crystal & symmetry & case & functional & result \\
\hline
Zn2TeSe & R3m & - & r2SCAN+rVV10 & net magnetic moment μ 0.00 μB/atom \\
Cu5O2(AsO4)2 & P-1 & (110) surface & r2SCAN+U & IP 6.88 eV \\